Calculated properties

Compound	Symmetry	System	Method	Remark	Result
α-quartz SiO2	P3221	magnesium-carbon pair (Mg_Si–C_O), charge -1, spin 1/2, about C1 symmetry, nucleus: O with 2 Si at 1.59 to 1.63 Å, 2.87 Å from the atom with the most spin	HSE06 hybrid DFT	-	isotropic ¹⁷O HFCC -19.1 MHz; anisotropic ¹⁷O hyperfine coupling constant b (A∥ = a + 2b) -2.55 MHz; ¹⁷O NQCC -5.47 MHz; EFG asymmetry parameter η 0.09; spin density integrated over the atom's Voronoi cell 0.020 electrons; atomic s spin population ρs (PAW sphere) 0.002 electrons
monoclinic ZrO2	P21/c	Sn on Zr's site, charge +1, spin 1/2, about C1 symmetry, nucleus: O with 2 Zr at 2.07 to 2.10 Å and 1 Sn at 2.11 Å, 2.71 Å from the atom with the most spin	HSE06 hybrid DFT	-	isotropic ¹⁷O HFCC -4.57 MHz; anisotropic ¹⁷O hyperfine coupling constant b (A∥ = a + 2b) -6.89 MHz; ¹⁷O NQCC -1.69 MHz; EFG asymmetry parameter η 0.52; spin density integrated over the atom's Voronoi cell 0.037 electrons; atomic s spin population ρs (PAW sphere) 0.001 electrons
alpha-Al2O3	-	oxygen self-interstitial (O_i), charge +1, spin 1/2, about C1 symmetry, nucleus: O with 1 O at 1.33 Å and 3 Al at 1.90 to 2.08 Å, 1.33 Å from the atom with the most spin	HSE06 hybrid DFT	-	isotropic ¹⁷O HFCC -18.0 MHz; anisotropic ¹⁷O hyperfine coupling constant b (A∥ = a + 2b) -36.5 MHz; ¹⁷O NQCC -15.1 MHz; EFG asymmetry parameter η 0.47; spin density integrated over the atom's Voronoi cell 0.178 electrons; atomic s spin population ρs (PAW sphere) 0.003 electrons
m-HfO2	-	oxygen-oxygen pair (O_i–O_i), charge +1, spin 1/2, about C1 symmetry, nucleus: O with 3 Hf at 2.07 to 2.13 Å and 1 O at 2.20 Å, 2.2 Å from the atom with the most spin	PBEsol on HSE06 geometries	-	isotropic ¹⁷O HFCC -22.4 MHz; anisotropic ¹⁷O hyperfine coupling constant b (A∥ = a + 2b) -30.3 MHz; ¹⁷O NQCC -1.88 MHz; spin density integrated over the atom's Voronoi cell 0.189 electrons
InGaZnO4	P2/m	chromium-on-gallium substitution (Cr_Ga), Ga and Zn ordered in rows, charge +1, spin 1, about Cs symmetry, nucleus: O with 1 Cr at 1.81 Å, 1 Ga at 1.95 Å and 1 Zn at 2.06 Å, 1.81 Å from the atom with the most spin, mean of 2 alike	HSE06 hybrid DFT	-	isotropic ¹⁷O HFCC 2.02 MHz; anisotropic ¹⁷O hyperfine coupling constant b (A∥ = a + 2b) -5.37 MHz; ¹⁷O NQCC 6.15 MHz; EFG asymmetry parameter η 0.28; spin density integrated over the atom's Voronoi cell 0.008 electrons; atomic s spin population ρs (PAW sphere) -0.001 electrons
HfZrO4	Pc	oxygen-oxygen pair (O_i–O_i), polar orthorhombic phase, Hf and Zr in alternate (001) planes, charge -1, spin 1/2, about C1 symmetry, nucleus: O with 1 O at 2.01 Å, 2 Zr at 2.06 to 2.10 Å and 1 Hf at 2.31 Å, part of the defect, 2.01 Å from the atom with the most spin	DD-PBE0 on HSE06 geometries	this charge is never the stable one	isotropic ¹⁷O HFCC -80.9 MHz; anisotropic ¹⁷O hyperfine coupling constant b (A∥ = a + 2b) -61.0 MHz; ¹⁷O NQCC -6.00 MHz; spin density integrated over the atom's Voronoi cell 0.371 electrons
anatase TiO2	-	copper-on-titanium substitution (Cu_Ti), charge -2, spin 1/2, about C2v symmetry, nucleus: O with 2 Ti at 1.83 to 1.84 Å and 1 Cu at 2.24 Å, 2.24 Å from the atom with the most spin	r2SCAN on HSE06 geometries	in a test radical the isotropic part was over 25% off the all-electron value	isotropic ¹⁷O HFCC -6.09 MHz; anisotropic ¹⁷O hyperfine coupling constant b (A∥ = a + 2b) -3.71 MHz
alpha-quartz GeO2	-	vacancy-vacancy pair (V_O–V_O), charge -1, spin 1/2, about C2 symmetry, nucleus: O with 2 Ge at 1.73 to 1.75 Å, 6.28 Å from the atom with the most spin, mean of 2 alike	HSE06 hybrid DFT	-	isotropic ¹⁷O HFCC -4.58 MHz; anisotropic ¹⁷O hyperfine coupling constant b (A∥ = a + 2b) -0.47 MHz; ¹⁷O NQCC -7.66 MHz; EFG asymmetry parameter η 0.58; spin density integrated over the atom's Voronoi cell 0.003 electrons; local p-channel spin population (PAW-sphere projection) 0.002 electrons
MgO	-	hydrogen-vacancy pair (H_i–V_Mg), charge +1, spin 1, about Cs symmetry, nucleus: O with 5 Mg at 2.05 to 2.09 Å, 3.03 Å from the atom with the most spin, mean of 2 alike	DD-PBE0 on HSE06 geometries	HSE06, which gave the structure, may spread the hole too far	isotropic ¹⁷O HFCC -5.89 MHz; anisotropic ¹⁷O hyperfine coupling constant b (A∥ = a + 2b) -6.21 MHz; ¹⁷O NQCC -1.07 MHz; spin density integrated over the atom's Voronoi cell 0.081 electrons
bixbyite In2O3	-	gallium-on-indium substitution (Ga_In), charge +1, spin 1/2, on the In site with 6 O at a mean 2.18 Å, about C1 symmetry, nucleus: O with 1 Ga at 2.13 Å and 2 In at 2.23 to 2.34 Å, with the most spin	DD-PBE0 on HSE06 geometries	-	isotropic ¹⁷O HFCC -41.0 MHz; anisotropic ¹⁷O hyperfine coupling constant b (A∥ = a + 2b) -112 MHz; ¹⁷O NQCC -12.5 MHz; spin density integrated over the atom's Voronoi cell 0.741 electrons
4H-SiC	P63mc	interstitial F next to interstitial O, 4H polytype, charge 0, spin 1/2, about Cs symmetry, nucleus: O with 1 C at 1.40 Å and 2 Si at 1.75 to 1.76 Å, part of the defect, 1.4 Å from the atom with the most spin	PBEsol on HSE06 geometries	this charge is never the stable one	isotropic ¹⁷O HFCC -26.3 MHz; anisotropic ¹⁷O hyperfine coupling constant b (A∥ = a + 2b) -9.51 MHz; ¹⁷O NQCC 8.05 MHz; spin density integrated over the atom's Voronoi cell 0.057 electrons
ZnO	-	carbon-on-oxygen substitution (C_O), charge -1, spin 1/2, about C1 symmetry, nucleus: O with 4 Zn at 1.95 to 2.03 Å, 3.22 Å from the atom with the most spin	HSE06 hybrid DFT	-	isotropic ¹⁷O HFCC -16.1 MHz; anisotropic ¹⁷O hyperfine coupling constant b (A∥ = a + 2b) -4.32 MHz; ¹⁷O NQCC 0.54 MHz; EFG asymmetry parameter η 0.66; spin density integrated over the atom's Voronoi cell 0.025 electrons; atomic s spin population ρs (PAW sphere) 0.002 electrons
beta-Ga2O3	-	phosphorus-on-oxygen substitution (P_O), charge +2, spin 1/2, on the O site with 3 Ga at a mean 1.91 Å, about C1 symmetry, nucleus: O with 3 Ga at 1.82 to 1.92 Å, 3.07 Å from the atom with the most spin	PBEsol on HSE06 geometries	this charge is never the stable one	isotropic ¹⁷O HFCC -11.3 MHz; anisotropic ¹⁷O hyperfine coupling constant b (A∥ = a + 2b) -5.72 MHz; ¹⁷O NQCC 6.49 MHz; spin density integrated over the atom's Voronoi cell 0.036 electrons
beta-Si3N4	P63/m	interstitial oxygen atom (O_i), charge -1, spin 1/2, about Cs symmetry, nucleus: O with 1 Si at 1.76 Å, part of the defect and with the most spin	DD-PBE0 on HSE06 geometries	this charge is never the stable one	isotropic ¹⁷O HFCC -43.3 MHz; anisotropic ¹⁷O hyperfine coupling constant b (A∥ = a + 2b) -121 MHz; ¹⁷O NQCC -12.2 MHz; spin density integrated over the atom's Voronoi cell 0.763 electrons